O grain-boundary diffusion in the (11-21)[1-100] symmetric tilt GB of HCP Ru / DFT (r2SCAN) (remark: this method missed its lab check) / barrier to interstitial diffusion of O along [1-100]: 0.97 eV / barrier to interstitial diffusion of O along [11-2-6]: 0.97 eV
diffusion of O atoms along the Σ5 (310) symmetric tilt grain boundary ([001] tilt axis) in bcc Mo / DFT (PBEsol) (remark: the same calculation in r2SCAN missed its lab check) / barrier to interstitial diffusion of O along [001]: 0.87 eV / barrier to interstitial diffusion of O along [1-30]: 0.88 eV
grain boundary diffusion of O along the Σ5 (210)[001] symmetric tilt grain boundary in fcc Rh / DFT (PBEsol) (remark: the same calculation in r2SCAN missed its lab check) / barrier to interstitial diffusion of O along [001]: 0.89 eV / barrier to interstitial diffusion of O along [1-20]: 1.14 eV
O diffusion along the symmetrical [1-10] tilt boundary (Σ = 3, (112) boundary plane) in face-centred cubic Al / DFT (r2SCAN) (remark: this method missed its lab check) / barrier to interstitial diffusion of O along [1-10]: 0.54 eV / barrier to interstitial diffusion of O along [11-1]: 1.12 eV